First-principles data

[DD-PBE0 on HSE06 geometries] diamond cubic Si, Ag_{Si}, charge state +1, S = 1, approximately Cs symmetry (remark: the ground state is unsure): total net spin on silver atoms = 0.28 electrons, total net spin on silicon atoms = 1.72 electrons